[rev-vdW-DF2] PdNb2S6 in No. 12, substitutional tellurium on the sulfur site (site 2 of 3), sublattice concentration 1/18 (remark: doubtful: it includes the strain energy of another functional's geometry): substitution energy = 1.20 eV